Ga6P5As [P3m1, trigonal], neutral gallium-on-phosphorus antisite (site 3 of 5), 36-atom cell, from the pure elements; GGA-PBEsol (remark: doubtful); defect formation energy 2.45 eV
tantala (Ta2O5) [Cmmm, orthorhombic], neutral vacancy on the oxygen sublattice (site 1 of 3), 28-atom cell, Ta-rich; SevenNet-l3i5 (machine-learned potential); defect formation energy 1.38 eV
In2Ga5P7 [Imm2, orthorhombic], neutral vacancy on the indium sublattice, 28-atom cell, from the pure elements; PBEsol+D3(BJ) (remark: doubtful: it includes the strain energy of another functional's geometry); defect formation energy 4.25 eV
Si4GeC3 [P-43m, cubic], neutral germanium-on-silicon antisite, 32-atom cell, from the pure elements; PET-OMAD-S (machine-learned potential); defect formation energy 0.85 eV
Zr4CN [Cmmm, orthorhombic], neutral vacancy on the carbon sublattice, 24-atom cell, from the pure elements; GGA-PBEsol; defect formation energy 2.44 eV
In3AsSb2 [P-3m1, trigonal], neutral hydrogen interstitial, 24-atom cell, from the pure elements; GGA-PBEsol; defect formation energy 0.48 eV
Ge3Si4 [Cm, monoclinic], neutral silicon-on-germanium antisite (site 3 of 6), 42-atom cell, Si-rich; RPBE (remark: doubtful: it includes the strain energy of another functional's geometry); defect formation energy -0.04 eV
hexagonal gallium(III) nitride, neutral nitrogen interstitial, 36-atom cell, N-rich; GGA-PBE (remark: doubtful: it includes the strain energy of another functional's geometry); defect formation energy 5.80 eV
α-cristobalite SiO2 [P43212], neutral Si vacancy, 24-atom cell, Si-rich; DFT-LDA (remark: doubtful); defect formation energy 16.47 eV
Zn6SSe5 [P3m1], neutral Se vacancy (site 2 of 5), 36-atom cell, from the pure elements; GGA-PBEsol; defect formation energy 3.55 eV
kesterite-type copper zinc tin sulfide, neutral vacancy on the tin sublattice, 32-atom cell, from the pure elements; GGA-PBE (remark: doubtful: it includes the strain energy of another functional's geometry); defect formation energy 2.34 eV
α-MgCl2 [R-3m], neutral Cl vacancy, 36-atom cell, Mg-rich; PBEsol+D3(BJ) (remark: doubtful: it includes the strain energy of another functional's geometry); defect formation energy 2.11 eV
W2S2SeTe [P3m1, trigonal], neutral sulfur interstitial, 24-atom cell, from the pure elements; MACE-MPA-0+D3(BJ) (machine-learned potential) (remark: doubtful: the cells may differ in a second way, such as a distortion that only some of them made, so their differences needn't come from the stated change); defect formation energy -0.05 eV
ordered Ge0.75Sn0.25 [P3m1, trigonal], neutral vacancy on the tin sublattice (site 2 of 2), 32-atom cell, Ge-rich; r²SCAN (remark: doubtful: it includes the strain energy of another functional's geometry); defect formation energy 1.39 eV
Li2TaNbO6 [R3, rhombohedral], neutral vacancy on the lithium sublattice (site 1 of 2), 40-atom cell, from the pure elements; r²SCAN; defect formation energy 5.56 eV
InAlO3 [R32, rhombohedral], neutral hydrogen interstitial, 40-atom cell, from the pure elements; PET-OMAD-S (machine-learned potential); defect formation energy 0.84 eV
GeSi3C3Sn [P3m1, trigonal], neutral vacancy on the carbon sublattice (site 1 of 3), under -1.5% of biaxial strain in the (0001) plane (on the ordered crystal's own axes), 32-atom cell, from the pure elements; GGA-PBE (remark: doubtful: it includes the strain energy of another functional's geometry); defect formation energy -1.69 eV
Sc2GaAlO6 [Cm], neutral H interstitial, 30-atom cell, from the pure elements; SevenNet-l3i5 (machine-learned potential); defect formation energy 1.14 eV
HfTiS4 [P-3m1], neutral Hf interstitial, 24-atom cell, from the pure elements; DFT-LDA (remark: doubtful: it includes the strain energy of another functional's geometry); defect formation energy -3.04 eV
In4Ga2P3As3 [P1, triclinic], neutral vacancy on the indium sublattice (site 1 of 4), 24-atom cell, from the pure elements; PET-MAD-S 1.6+D3(BJ) (machine-learned potential); defect formation energy 4.19 eV
TaNb4N5 [P-6m2], neutral Ta vacancy, 40-atom cell, from the pure elements; GGA-PBEsol; defect formation energy 3.92 eV
HfSn3O8 [C2/m], neutral O vacancy (site 3 of 3), 36-atom cell, from the pure elements; GGA-PBEsol; defect formation energy 4.24 eV
Sc2Ge2Te5 [P-3m1], neutral Ge-on-Te antisite (next to 6 Ge), 36-atom cell, from the pure elements; rev-vdW-DF2 (remark: doubtful); defect formation energy 1.20 eV
RbAuIBr2 [P-1, triclinic], neutral rubidium interstitial, 30-atom cell, from the pure elements; PET-MAD-S 1.6 (machine-learned potential) (remark: doubtful); defect formation energy -2.47 eV
ordered In0.5Al0.5N [P3m1, trigonal], neutral vacancy on the nitrogen sublattice (next to 1 Al and 3 In), 36-atom cell, from the pure elements; GGA-PBEsol (remark: doubtful: it includes the strain energy of another functional's geometry); defect formation energy 1.93 eV
MgCdZn4O6 [P2/m, monoclinic], neutral vacancy on the oxygen sublattice (site 3 of 4), 24-atom cell, from the pure elements; GGA-PBEsol; defect formation energy 4.17 eV
TiMo2PtS8 [P3m1, trigonal], neutral vacancy on the molybdenum sublattice (site 2 of 2), 36-atom cell, from the pure elements; GGA-PBE (remark: doubtful: it includes the strain energy of another functional's geometry); defect formation energy 5.84 eV
TaNbP2O10 [P4mm], neutral Ta-on-P antisite, 28-atom cell, from the pure elements; DFT-LDA (remark: doubtful: it includes the strain energy of another functional's geometry); defect formation energy -1.46 eV
magnesium germanium phosphide (MgGeP2) [I-42d, tetragonal], neutral vacancy on the magnesium sublattice, 32-atom cell, from the pure elements; GGA-PBE; defect formation energy 3.72 eV
Ga2S2Te [I4_1md, tetragonal], neutral gallium interstitial, 30-atom cell, from the pure elements; PBE+D3(BJ) (remark: doubtful: it includes the strain energy of another functional's geometry); defect formation energy 1.54 eV
AuCu3-type LuGa3, neutral vacancy on the gallium sublattice, 32-atom cell, Lu-rich; GGA-PBEsol; defect formation energy 0.49 eV
NaOH [Pbcm], neutral H interstitial, 24-atom cell, from the pure elements; GGA-PBEsol; defect formation energy 2.30 eV